Simulation summary

When the gas-phase reaction NH3 + Si(OH)3(Si(OH)3) → SiH(OH)3 + Si(OH)3(NH2) (second reactant: a molecular model of an oxygen vacancy, which is an Si-Si bond; surface modeled: silica) is calculated with transition-state theory with Eckart tunneling on PBE0-D3(BJ)//ωB97X-D3(BJ) (remark: not checked against measurements; another of the model's groups binds in the highest saddle, which may lie too low; one step's saddle wasn't found in DFT), the decadic logarithm of the reaction rate constant in cm³ per molecule per second at 100 °C in the high-pressure limit is -25.7, the decadic logarithm of the reaction rate constant in cm³ per molecule per second at 200 °C in the high-pressure limit is -23.3, the decadic logarithm of the reaction rate constant in cm³ per molecule per second at 300 °C in the high-pressure limit is -21.7 and the decadic logarithm of the reaction rate constant in cm³ per molecule per second at 400 °C in the high-pressure limit is -20.6.
We ran PBEsol + Boltzmann transport with a constant relaxation time on SrAu2 (Imma) (r2SCAN structure, axes a < b < c) (remark: the same calculation in r2SCAN missed its lab check on Hall coefficients for a constant mean free path) and found that its ordinary R_H at 295 K (H ∥ a, low-field limit, negative if electron-like) is -3.69 ×10⁻¹⁰ m³/C, its low-field Hall coefficient R_0 for H ∥ b at T = 295 K is -1.14 ×10⁻¹⁰ m³/C, its ordinary Hall coefficient R_0 in the low-field limit (T = 295 K, H ∥ c, negative for electrons) is -2.65 ×10⁻¹⁰ m³/C and its orientationally averaged weak-field ordinary Hall coefficient at 295 K is -2.50 ×10⁻¹⁰ m³/C.
We ran HSE06 on r2SCAN geometries on Zn-doped GaN (P63mc, 2.08% of Ga sites substituted, 9.2×10²⁰ cm⁻³) (periodic array of neutral dopants, at the undoped r2SCAN lattice, no spin-orbit coupling) (remark: not checked against measurements) and found that its Fermi level depth below the valence band maximum (undoped host, rigid-band approximation, same hole concentration) is 0.138 eV and its Fermi-level DOS of the undoped crystal in the rigid-band approximation (RBA) at the same hole density p is 1e+22 per eV per cm³.
We ran transition-state theory on r2SCAN+rVV10 on MoCl5 adsorbed on 4H-SiC(0001), with one OH on each top Si atom (0.98 nm² cell) (remark: not checked against measurements; on the hexagonally stacked one of this polytype's two terraces) and found that its decadic logarithm of the molecular desorption rate constant in s⁻¹ at 150 °C is 12.3.